Computed values

formula  symmetry  case  method  result
SiH  P-3m1  two-dimensional structure, 4 layers thick  r2SCAN+rVV10  ionization potential 5.30 eV
MoRu3  P63/mmc  -  MACE-MPA-0 (machine-learned potential)  formation energy per atom -0.06 eV per atom